Calculated properties

GGA-PBEsol predicts that MgBi2O4 [C2/m, no. 12] (at 1.5 GPa) has a theoretical lowest direct bandgap of 2.050 eV. HSE predicts that Be3Zn3Se4Te2 [P3m1] has a theoretical lowest direct bandgap of 2.006 eV. HSE predicts that SrPbSCl2 [P2/m, no. 10] (on the lattice of SrCaSCl2) has a theoretical lowest direct bandgap of 3.054 eV and an orientationally averaged effective hole mass (harmonic average) of 1.442 m_0. GW (G₀W₀@HSE06) gives K3Ag3SbAs [R3m, no. 160] (at 1.5 GPa) a theoretical lowest direct bandgap of 1.862 eV and a median energy of optical transitions of 3.803 eV.